Calculated properties

At the r2SCAN+rVV10 level, the etch step (*O)2SiF2 + HF(g) + NH3(g) → (*O)SiF3 + *OH + NH3(g) (HF breaking the Si-O back bond, with NH3 as the proton's relay; once the site has reacted with 1 HF) on α-quartz SiO$_2$(10$\bar{1}$0) surface with 7.6 vicinal Si-OH groups per nm² (1.31 nm² cell) shows a calculated gap of the thin slab with its surface states (before the step) of 6.20 eV and a calculated gap of the thin slab with its surface states (after the step, with any gaseous product gone) of 6.22 eV.

According to HSE06-D3(BJ)//r2SCAN+rVV10, the reaction N-TaCl4* + N2H4 → N-TaCl3(NHNH2)* + HCl (co-reactant's ligand exchange; following N-H* + TaCl5 → N-TaCl4* + HCl; the grafted Ta is bonded to one N of the surface; one surface proton has also moved) on β-Si3N4(0001) with 6.0 NH2 and 6.0 NH per nm² (1.50 nm² cell) has a calculated gap of the thin slab with its surface states (before the step) of 3.42 eV, a highest occupied level of the slab (before the step, relative to vacuum) of -6.55 eV and a lowest unoccupied level of the slab (before the step, relative to vacuum) of -3.12 eV.

At the HSE06-D3(BJ)//r2SCAN+rVV10 level, the etch step (*Si)(*SiH)2Si(OH) + H2O(g) + NH3(g) → (*SiH)2Si(OH)2 + *SiH + NH3(g) (H2O breaking the Si-Si back bond, with NH3 as the proton's relay) on Si(110), with one H on each top Si atom (1.25 nm² cell) (remark: its k-points omit Γ, so the gap may be too wide) shows a calculated gap of the thin slab with its surface states (before the step) of 2.51 eV, a highest occupied level of the slab (before the step, relative to vacuum) of -5.63 eV, a lowest unoccupied level of the slab (before the step, relative to vacuum) of -3.12 eV, a calculated gap of the thin slab with its surface states (after the step, with any gaseous product gone) of 2.54 eV, a highest occupied level of the slab (after the step, with any gaseous product gone, relative to vacuum) of -5.45 eV and a lowest unoccupied level of the slab (after the step, with any gaseous product gone, relative to vacuum) of -2.91 eV.